wurtzite GaN (space group P63mc), O on N's site next to a vacancy of Ga, net spin 2 μB at charge 0 and 1 μB at charge -1 by r2SCAN + one-dimensional multiphonon theory with HSE06 coupling (remark: the spin is unsure; from an extrapolated curve; other routes probably dominate; such values missed their lab check badly, and real capture can be far faster) => electron capture cross section by direct multiphonon emission at room temperature for the defect in charge state 0 7.7e-24 cm²
4H-SiC, C(i)-C(i) complex, spin magnetic moments of 0 and 1 μB in charge states +2 and +1, respectively by DD-r2SCAN + one-dimensional multiphonon theory with HSE06 coupling (remark: such values missed their lab check badly, and real capture can be far faster) => hole trapping cross-section at room temperature, direct multiphonon mechanism, trap charge +1 before capture 2.1e-18 cm²
HfZrO4 (space group Pc), Al on Zr's site next to interstitial H, net spin 0 μB at charge 0 and 1 μB at charge -1 by HSE06 + one-dimensional multiphonon theory (remark: one charge is never the lowest (negative U); from an extrapolated curve; such values missed their lab check badly, and real capture can be far faster) => electron capture cross section by direct multiphonon emission at room temperature for the defect in charge state 0 2.2e-16 cm², electron capture cross section by direct multiphonon emission at 150 K for the defect in charge state 0 4.3e-17 cm², electron capture cross section by direct multiphonon emission at 450 K for the defect in charge state 0 5.3e-16 cm², direct multiphonon electron capture coefficient at room temperature for the defect in charge state 0 1.9e-09 cm³/s, local Arrhenius activation energy of the electron-capture cross-section σ_n at about 300 K, trap charge 0 before capture 0.06 eV
β-Ga2O3 (space group C2/m, No. 12), v(O)-Ti(Ga) complex, Ga site with 6 O neighbours at a mean 2.00 Å and O site with 4 Ga neighbours at a mean 2.01 Å, magnetic moment 0 μ_B at q = +3 and 1 μ_B at q = +2 by DD-r2SCAN + one-dimensional multiphonon theory with HSE06 coupling (remark: one charge is never the lowest (negative U); the pair isn't bound at some charges; from an extrapolated curve; other routes probably dominate; such values missed their lab check badly, and real capture can be far faster) => electron capture cross section by direct multiphonon emission at room temperature for the defect in charge state +3 4.8e-19 cm²
theta-Al2O3, v(O), O site type: 3 × Al at mean 1.79 Å, spin polarization 1 μB at q = +1 and 0 μB at q = 0, metastable minimum used for q = +1 by DD-r2SCAN + one-dimensional multiphonon theory with HSE06 coupling (remark: one charge is never the lowest (negative U); other routes probably dominate; such values missed their lab check badly, and real capture can be far faster) => electron capture cross section by direct multiphonon emission at room temperature for the defect in charge state +1 5.6e-24 cm²